Calculated properties

* YAgZrS4 (space group Imma), neutral sulfur vacancy (V_S) (next to 1 Ag, 1 Y and 2 Zr), supercell of 28 atoms: DFT-LDA calculated largest E_g near the Fermi energy 0.671 eV, calculated HOMO-LUMO energy gap ΔE_HL 0.671 eV
* Ga2Al3P5 (space group I-4m2), neutral oxygen interstitial (O_i), supercell of 50 atoms: DFT-LDA calculated largest E_g near the Fermi energy 1.541 eV, calculated HOMO-LUMO energy gap ΔE_HL 1.541 eV
* K2YSbSe4 (space group P2/m): HSE (remark: doubtful: the cell's symmetry or starting geometry may have kept it from a lower structure) calculated largest E_g near the Fermi energy 1.991 eV, calculated HOMO-LUMO energy gap ΔE_HL 1.991 eV
* NaSr3Be3B3O9F4 (space group R3m), neutral fluorine self-interstitial (F_i), supercell of 46 atoms: HSE calculated largest E_g near the Fermi energy 4.937 eV, calculated HOMO-LUMO energy gap ΔE_HL 1.957 eV, total magnetic moment per cell 1 Bohr magnetons, highest spin magnetic moment among all atomic sites 0.376 Bohr magnetons
* alpha-cristobalite GeO2 (space group P41212), neutral O interstitial, 24-atom cell: GGA-PBEsol calculated largest E_g near the Fermi energy 2.400 eV, calculated HOMO-LUMO energy gap ΔE_HL 2.400 eV [measured: undoped GeO2 (rutile, P42/mnm): band gap = 4.68 eV]
* lead(II) titanate (PbTiO3) (space group C2/c): RS-DDH calculated largest E_g near the Fermi energy 4.400 eV, calculated HOMO-LUMO energy gap ΔE_HL 4.400 eV
* Rb2CrH5 (space group P4/mmm): vdW-DF2 (remark: not the ground state) calculated largest E_g near the Fermi energy 1.150 eV, calculated HOMO-LUMO energy gap ΔE_HL 1.150 eV
* SnGeSi10 (space group P3m1): HSE calculated largest E_g near the Fermi energy 0.471 eV, calculated HOMO-LUMO energy gap ΔE_HL 0.471 eV
* InGa6P3As4 (space group P1): HSE calculated largest E_g near the Fermi energy 1.599 eV, calculated HOMO-LUMO energy gap ΔE_HL 1.599 eV
* Zr2Sn3S7Se3 (space group P1), niobium on the zirconium site (Nb_Zr) (next to 6 S), substitution level 1/4: r²SCAN+D3(BJ)-ATM calculated largest E_g near the Fermi energy 0.491 eV, calculated HOMO-LUMO energy gap ΔE_HL 0.278 eV
* CsCu3S2 (space group P-3m1), neutral copper-on-sulfur antisite (Cu_S), supercell of 36 atoms: HSE (remark: doubtful) calculated largest E_g near the Fermi energy 1.240 eV
* molybdenum(IV) telluride (MoTe2), ultrathin sheet: HSE12 calculated largest E_g near the Fermi energy 1.852 eV, calculated HOMO-LUMO energy gap ΔE_HL 1.852 eV
* SrCaSn2O6 (space group Pmn21): DD-PBE0 calculated largest E_g near the Fermi energy 4.577 eV, calculated HOMO-LUMO energy gap ΔE_HL 4.577 eV
* Sr8AuAs5 (space group I-4): HSE calculated largest E_g near the Fermi energy 1.531 eV, calculated HOMO-LUMO energy gap ΔE_HL 1.531 eV
* Hg2AsCl2 (space group C2/m), neutral mercury-on-chlorine antisite (Hg_Cl) (site 2 of 3), supercell of 40 atoms: GGA-PBEsol calculated largest E_g near the Fermi energy 1.199 eV, calculated HOMO-LUMO energy gap ΔE_HL 0.000 eV
* aluminium orthovanadate (AlVO4) (space group P2/c): DFT-LDA calculated largest E_g near the Fermi energy 1.533 eV, calculated HOMO-LUMO energy gap ΔE_HL 1.533 eV
* InGa3Se3S, neutral selenium vacancy (V_Se) (next to 3 Ga) in a sheet, supercell of 48 atoms: HISS calculated largest E_g near the Fermi energy 1.805 eV, calculated HOMO-LUMO energy gap ΔE_HL 1.805 eV
* RbK2Cu3As2 (space group R-3m), phosphorus on the arsenic site (P_As), substitution level 1/8: r²SCAN+D3(BJ)-ATM calculated largest E_g near the Fermi energy 1.343 eV, calculated HOMO-LUMO energy gap ΔE_HL 1.343 eV
* Ba2SnTe3 (space group P-1), phosphorus on the tellurium site (P_Te) (5-fold site), substitution level 1/18: GGA-PBEsol calculated largest E_g near the Fermi energy 1.186 eV, calculated HOMO-LUMO energy gap ΔE_HL 0.106 eV
* ZrTi2O6 (space group C2), neutral Zr vacancy, 36-atom cell: HSE (remark: doubtful) calculated largest E_g near the Fermi energy 2.188 eV
* lanthanum yttriate (LaYO3) (space group Imma), lutetium on the lanthanum site (Lu_La), substitution level 1/6: HSE calculated largest E_g near the Fermi energy 4.884 eV, calculated HOMO-LUMO energy gap ΔE_HL 4.884 eV
* Ga3AlP4 (space group I212121), germanium on the aluminum site (Ge_Al), substitution level 1/4: TASK calculated largest E_g near the Fermi energy 1.720 eV, calculated HOMO-LUMO energy gap ΔE_HL 0.000 eV
* In2Ga4Te5Se, Sb substituting for Te (site 3 of 5) in a sheet, 1 in 15: HSE calculated largest E_g near the Fermi energy 1.640 eV, total magnetic moment per cell 1 Bohr magnetons, highest spin magnetic moment among all atomic sites 0.278 Bohr magnetons
* Cd2HgS2Se (space group Imm2), arsenic on the selenium site (As_Se), substitution level 1/5: HSE calculated largest E_g near the Fermi energy 0.479 eV, calculated HOMO-LUMO energy gap ΔE_HL 0.431 eV, total magnetic moment per cell 0.999 Bohr magnetons, highest spin magnetic moment among all atomic sites 0.227 Bohr magnetons
* Ga4B3P7 (space group Cm): HSE calculated largest E_g near the Fermi energy 1.348 eV, calculated HOMO-LUMO energy gap ΔE_HL 1.348 eV
* ScGaAl6N8 (space group Pm), neutral aluminum vacancy (V_Al) (site 5 of 6), supercell of 32 atoms: revPBE0 (remark: doubtful: the moment doesn't fit the electron count, so bands are partly filled on this k-mesh) calculated largest E_g near the Fermi energy 2.016 eV, calculated HOMO-LUMO energy gap ΔE_HL 0.000 eV, total magnetic moment per cell 2 Bohr magnetons, highest spin magnetic moment among all atomic sites 0.558 Bohr magnetons
* rhombohedral IKO3 (space group R3c), Rb substitutional on K, sublattice concentration 1/6: DD-RSH-CAM calculated largest E_g near the Fermi energy 5.598 eV, calculated HOMO-LUMO energy gap ΔE_HL 5.598 eV [measured: undoped IKO3 (P1): optical gap = 4.02 eV (single crystal, 298 K, optical absorption edge)]
* CdZn3SnO6 (space group R3m), neutral tin-on-zinc antisite (Sn_Zn) (site 2 of 3), supercell of 33 atoms: ωB97X calculated largest E_g near the Fermi energy 4.818 eV, calculated HOMO-LUMO energy gap ΔE_HL 4.818 eV
* BaH4O2Br2 (space group C2/c), neutral hydrogen vacancy (V_H) (site 2 of 2), supercell of 36 atoms: r²SCAN+D3(BJ) calculated largest E_g near the Fermi energy 3.766 eV, calculated HOMO-LUMO energy gap ΔE_HL 1.454 eV
* SrCaU2O8 (space group P2/m): r²SCAN calculated largest E_g near the Fermi energy 2.333 eV, calculated HOMO-LUMO energy gap ΔE_HL 2.333 eV
* Cd5HgS2Se4 (space group P3): DD-PBE0 calculated largest E_g near the Fermi energy 1.435 eV, calculated HOMO-LUMO energy gap ΔE_HL 1.435 eV
* AsNbO4 (space group Pc): DD-r²SCANH calculated largest E_g near the Fermi energy 3.760 eV, calculated HOMO-LUMO energy gap ΔE_HL 3.760 eV